Formula  Symmetry  System  Method  Remark  E_vac − E_VBM [eV]
rhombohedral SrHfP2  R3m  (11-20) facet, 5.7 Å slab  GGA-PBEsol  -  3.7
cubic NaCdAs  F-43m  (110) facet, 13.8 Å slab  HSE  -  3.9
Cd2HgTe3  Cmc21  (100) surface, 13.8 Å film  r2SCAN+rVV10  -  5.4
hexagonal SrZnOTe  P63mc  (11-20) facet, 6.2 Å slab  GGA-PBEsol  -  4.8
Sn2O3  -  Bi substituting for Sn (6-fold site) in a sheet, 1 in 12  r²SCAN  doubtful  5.8
ZrTi2GeO8  Cmm2  (100) surface, 9.7 Å film  BEEF-vdW  -  7.7
tetragonal ordered In0.4Ga0.6P  I-4m2  (100) facet, 7.9 Å slab  optB88-vdW  -  5.4
orthorhombic ZrTi2SiO8  Cmmm  (010) facet, 9.7 Å slab  N12  -  6.6
monoclinic BaAgI3  C2/m  (001) facet, 20.3 Å slab  HSE  -  5.9
monoclinic barium indate  C2/m  (001) facet, 11.9 Å slab  HSE  -  5.7
monoclinic TiMo4S8Se2  Cm  two-dimensional crystal, 1L  HSE06+D3(BJ)  doubtful  6.0
monoclinic ordered Cd0.2Hg0.8S  Cm  (010) facet, 4.2 Å slab  HSEsol  -  6.2
orthorhombic BeZnS2  Pmc21  (010) facet, 18.8 Å slab  r²SCAN  -  6.3
rhombohedral KMg2Cd2As3  R-3m  (11-20) facet, 6.6 Å slab  SOGGA  -  4.4
monoclinic In2TiF6  C2/m  (010) facet, 11.3 Å slab  HSE  -  6.4
B2PSb  R3m  (11-20) surface, 8.6 Å film  GGA-PBEsol  -  4.9